According to transition-state theory on optB88-vdW//r2SCAN+rVV10, the reaction C3H8Cl2NSi* + H* → C3H9Cl2NSi at a full inhibitor layer of trichloro(propyl)silane (bound by Si(nPr)Cl3 + H* → SiC3H7Cl2* + HCl; 2.6 per nm²) on amorphous Si3N4 with 4.3 NH2 and 4.3 NH per nm² (1.16 nm² cell) (remark: r2SCAN+rVV10 missed its lab check on layers' densities and losses; its edge-sharing tetrahedra may be unusually reactive; one patch of a glass that a learned potential made; the slab has a lower form) has an Arrhenius parameter Ea for the forward rate constant at 250 °C of 2.66 eV and a log10(kf/s⁻¹) at 250 °C of -12.2.

According to transition-state theory on ωB97M-V//r2SCAN+rVV10, the reaction C4H4N* + H* → pyrrole at a full inhibitor layer of pyrrole (bound by pyrrole + OH* → C4H4N* + H2O; 3.3 per nm²) on amorphous HfO2 film surface with an areal OH density of 6.7/nm² (lateral cell area: 1.19 nm²) (remark: r2SCAN+rVV10 missed its lab check on layers' densities and losses; one patch of a glass that a learned potential made) has an Arrhenius parameter Ea for the forward rate constant at 250 °C of 0.61 eV, a log10(kf/s⁻¹) at 250 °C of 7.0, a log10 kr (reverse reaction, kr in s⁻¹) at 250 °C of 10.6, a −kB d ln k_des/d(1/T) of the gaseous product at 250 °C of 0.67 eV and a log10 of the first-order rate constant for desorption of the gaseous product in s⁻¹ at 250 °C of 10.3.

At the transition-state theory on optB88-vdW//r2SCAN+rVV10 level, the reaction CHO2* + H* → HCOOH at a full inhibitor layer of HCOOH (bound by HCOOH + OH* → CHO2* + H2O; 4.5 per nm²) on amorphous Al2O3 film surface with an areal OH density of 7.2/nm² (lateral cell area: 1.11 nm²) (remark: r2SCAN+rVV10 missed its lab check on layers' densities and losses; one patch of a glass that a learned potential made; other bonds change too; the slab has a lower form) shows an Arrhenius parameter Ea for the forward rate constant at 250 °C of 0.94 eV, a log10(kf/s⁻¹) at 250 °C of 4.4, a log10 kr (reverse reaction, kr in s⁻¹) at 250 °C of 12.3, a −kB d ln k_des/d(1/T) of the gaseous product at 250 °C of 0.42 eV and a log10 of the first-order rate constant for desorption of the gaseous product in s⁻¹ at 250 °C of 12.5.

At the transition-state theory on r2SCAN+rVV10 level, the reaction CHO2* → H* + CO2 at a full inhibitor layer of HCOOH (bound by HCOOH → CHO2* + ½ H2; 7.4 per nm²) on pristine W(110) (lateral cell area: 1.48 nm²) (remark: this method missed its lab check on layers' densities and losses; a higher saddle may lie on the way) shows an Arrhenius parameter Ea for the forward rate constant at 250 °C of 1.45 eV, a log₁₀(Af/s⁻¹) at 250 °C of 13.8, a log10(kf/s⁻¹) at 250 °C of -0.2 and a log10 kr (reverse reaction, kr in s⁻¹) at 250 °C of 2.2.

At the transition-state theory on r2SCAN+rVV10 level, the reaction CH3S* → CH3* + S* at a full inhibitor layer of methanethiol (bound by MeSH → CH3S* + ½ H2; 7.8 per nm²) on bare Mo(110) (1.54 nm² cell) (remark: this method missed its lab check on layers' densities and losses) shows an Arrhenius parameter Ea for the forward rate constant at 250 °C of 0.68 eV, a log₁₀(Af/s⁻¹) at 250 °C of 13.1, a log10(kf/s⁻¹) at 250 °C of 6.5 and a log10 of the gross forward rate per site in s⁻¹ at 250 °C, not corrected for the reverse reaction of 6.5.

According to transition-state theory on rev-vdW-DF2//r2SCAN+rVV10, the reaction C4H11O3Si* + H* → Si(nBu)(OH)3 at a full inhibitor layer of butyltrihydroxysilane (bound by Si(nBu)(OH)3 + H* → SiC4H11O2* + H2O; 2.8 per nm²) on amorphous SiO2 film surface with an areal OH density of 4.1/nm² (lateral cell area: 1.45 nm²) (remark: r2SCAN+rVV10 missed its lab check on layers' densities and losses; a higher saddle may lie on the way; one patch of a glass that a learned potential made; the saddle covers only part of the step; the slab has a lower form) has an Arrhenius parameter Ea for the forward rate constant at 250 °C of 1.63 eV, a log10(kf/s⁻¹) at 250 °C of -1.8 and a log10 kr (reverse reaction, kr in s⁻¹) at 250 °C of 10.2.